First-principles data

According to hybrid DFT (HSE06), a substitutional fluorine impurity (F_O) in an amorphous oxide of Ga and Zn in the atomic ratio 2:1 (at an O site originally bonded to Ga at 1.80 Å, Ga at 1.84 Å, Zn at 2.13 Å) (remark: a learned potential made the glass; not checked against measurements; one site in one model) has a Fermi level, counted upwards from the conduction band minimum, at which the ion takes two electrons and parts into a neutral O vacancy and a distant ion (charge +1) of -0.11 eV. At the binary-encounter-Bethe (BEB) theory on G0W0 levels//ωB97X-D3(BJ) level, gaseous IBr (name: iodine monobromide) (remark: not checked against measurements) shows an electron ionization (EI) cross-section peak energy of 56 eV.